r2SCAN run on SrRhGa in P4/nmm finished: avg. Bader vol. (Sr) = 22.7 Å3, avg. Bader vol. (Rh) = 21.4 Å3, avg. Bader vol. (Ga) = 27.7 Å3